Simulation summary

r2SCAN+rVV10 predicts that Na2ZnSiTe4 (C2) has a net magnetization of 0.00 Bohr magnetons per atom.

DFT (r2SCAN) predicts that tetragonal FeGa7PtSc (No. 107) has a net magnetization of 0.00 Bohr magnetons per atom.

r2SCAN+rVV10 predicts that monoclinic Hg2O12S3Zn2 (No. 5) has a density of 5.53 g/cm3, an energy above the convex hull of competing phases of 21 meV per atom and an atomization energy per atom of 3.94 eV per atom.

DFT (PBEsol) gives trigonal BPtTc (No. 164) an E_form of -0.29 eV per atom.

DFT (r2SCAN) predicts that ZnSi2P3 (Imm2) has an E_form of -0.22 eV per atom.

hybrid DFT (HSE06) predicts that trigonal BiCsO8S2 (No. 147) has a theoretical energy band gap of 6.11 eV.

r2SCAN, of the electrons alone, at long wavelengths gives CsBa2Ta3O10 (P4/mmm) an optical index n of 2.013 and a birefringence magnitude of 0.103.

hybrid DFT (HSE06) gives AlGe2NaO6 clinopyroxene a theoretical energy band gap of 5.37 eV.

DFT (r2SCAN) gives RbLuS2 (R-3m) a density of 5.16 g/cm3, an energy above the convex hull of competing phases of -197 meV per atom and an atomization energy per atom of 4.85 eV per atom.

AMSET (r2SCAN's bands fitted to HSE06's, with spin-orbit coupling) predicts that orthorhombic As7Cl2Ga9S2 (No. 44) (temperature: 300, bands: hse06, carriers: electrons, doping: 19) has a μe (AMSET, 300 K) of 603 cm2/V·s, an AMSET electron mobility along the second-best axis at 300 K of 626 cm2/V·s, a Fröhlich scattering fraction for electrons in the impurity-free crystal at 300 K of 95 %, an intrinsic electron–polar-phonon scattering rate at 300 K of 18.5 per ps, an electron mobility at n = 10¹⁹ cm⁻³ and 300 K (AMSET) of 412 cm2/V·s and an electrical conductivity at an electron concentration of 10¹⁹ cm⁻³ and 300 K (AMSET) of 660 S/cm.

DFT (r2SCAN) predicts that cubic InLiPdZn (No. 216) has a net magnetization of 0.00 Bohr magnetons per atom.

DFT (r2SCAN) predicts that CsCo4P3 (P4mm) has an E_form of -0.49 eV per atom.